1. NiSi2, large monolayer-high island on the (111) surface, Fm-3m fluorite, ideal termination, Wulff shape (0 K) from the A step (square microfacet) and B step (triangular microfacet), both close-packed, plus the open step along [11-2]: LDA on rescaled PBEsol geometries (remark: the same calculation in r2SCAN+rVV10 missed its lab check; not converged with the slab's thickness or the k-mesh) island aspect ratio (maximum width/minimum width) 1.15, proportion of the island's total edge length formed by A-type steps 0.0 %, proportion of the island's edge length made up of B-type steps 97 %, proportion of the island's total edge length formed by [11-2]-oriented open steps 3 %